| crystal | space group | system | method | remark | result |
|---|---|---|---|---|---|
| NiO | Fm-3m | temperature: 300, mass of: O, mass: 4.0 | Boltzmann equation in r2SCAN+U, with O's mass set to 4 | - | mean phonon Γ/ω at 300 K (r2SCAN+U BTE, atomic mass of one species altered) 1.20 %; off-diagonal fraction of the phonon thermal conductivity at 300 K in an r2SCAN+U BTE calculation with the mass of one atomic species changed 0.17 %; τ$_{4ph}$⁻¹/τ$_{tot}$⁻¹ of heat-carrying modes (300 K, BTE, r²SCAN+U, modified mass for one element) 8.9 %; mean free path Λ$_{50}$ at which the normalised cumulative κ$_{lat}$ reaches 0.5 (r²SCAN+U BTE, one element's mass modified, T = 300 K) 173.2 nm |
| CuMgHg2GaTe5 | C2 | - | DFT-r2SCAN | - | net spin moment 0.00 μB/atom |
| BaGe$_{2}$PN$_{5}$ | P2$_{1}$2$_{1}$2$_{1}$ | - | r2SCAN+rVV10 | - | bulk modulus B 146 GPa |
| V3B8 | C2/m | (11-3) surface | DFT-r2SCAN | - | vacuum work function 4.66 eV |
| AlCuSi$_{2}$As$_{4}$ | I-42m | - | DFT-r2SCAN | - | ΔH$_{f}$ -0.21 eV per atom |
| HfI | P4/nmm | - | r2SCAN+D4, from the Fermi surface | - | directionally averaged Drude plasma energy 1.65 eV |
| ThIrSb | Pnma | - | DFT-r2SCAN | - | atomic volume 22.9 Å³/atom |
| SiTe$_{2}$ (silicon ditelluride) | I-42d | (100) surface | r2SCAN+rVV10 | may be polar | surface energy γ 0.57 J m⁻² |
| Cs$_{2}$Sb | Pnma | - | r2SCAN+rVV10 | - | net spin moment 0.00 μB/atom |
| NaGeTe$_{2}$ | P2/m | (100) surface | DFT-r2SCAN | - | surface energy γ 0.18 J m⁻² |
| IrOs$_{3}$B$_{4}$ | P-6m2 | - | DFT-r2SCAN | - | mass per unit volume 16.09 g/cm^3; energy above the convex hull of competing phases 31 meV per atom; E$_{coh}$ 7.27 eV per atom; DOS(E$_{F}$) 0.25 per eV per atom |
| PbFCl-type neodymium oxychloride | - | - | r2SCAN+rVV10 | - | mass per unit volume 5.90 g/cm^3; energy above the convex hull of competing phases -205 meV per atom |
| Sm$_{3}$LaO$_{4}$Te$_{2}$ | P4mm | temperature: 300 | Boltzmann equation in PET-OMat, on a structure that the potential relaxed and DFT didn't | - | average phonon thermal conductivity at 300 K from Boltzmann transport with an ML potential 6.78 W/(m K); MLIP-BTE lattice thermal conductivity κ$_{L}$ in the best-conducting direction at 300 K 9.11 W/(m K); lattice thermal conductivity along the least conductive direction at 300 K (BTE, machine-learned potential) 2.12 W/(m K); MLIP-based Boltzmann-transport lattice thermal conductivity anisotropy (highest/lowest direction) at 300 K 4.31; isotopically pure mean κ$_{L}$ at 300 K (MLIP, BTE) 6.96 W/(m K); average phonon linewidth-to-frequency ratio at 300 K from the Boltzmann transport equation with a machine-learned interatomic potential 1.44 % |
| ErCoGe | P-62m | j: 1.0, double counting: fixed, bands: r2scan, kelvin: 600 | r2SCAN+DMFT at 600 K with J = 1 eV and a fixed double counting | with mostly assumed scattering | κ$_{el}$ (DMFT, PM phase, T = 600 K) 9.2 W/(m K) |
| SnSr$_{10}$RbSb$_{9}$ | Iba2 | temperature: 300 | Boltzmann equation in PET-MAD, on a structure that the potential relaxed and DFT didn't | - | coherence fraction κ$_{C}$/κ$_{L}$ at 300 K (MLIP, BTE) 57.42 %; 4-phonon scattering normalised by total scattering for heat-transporting modes at 300 K (phonon Boltzmann equation, MLFF) 11.8 %; phonon mean free path at 50% cumulative lattice thermal conductivity at 300 K (BTE, machine-learning potential) 12.0 nm; κ$_{lat}$ (a axis, 300 K, MLIP-BTE) 0.37 W/(m K); κ$_{ph}$,b (300 K, MLIP + BTE) 0.34 W/(m K); c-axis κ$_{lat}$ at 300 K from Boltzmann transport with a machine-learned force field 0.38 W/(m K) |
| ZnSiO3 | R3c | - | DFT-r2SCAN | - | static dielectric constant 23.9 |